Computed values

Formula, Space group, Functional, Formation energy per atom [eV atom⁻¹]
tetragonal In₃CuBa, "I4mm, no. 107", r2SCAN+rVV10, -0.42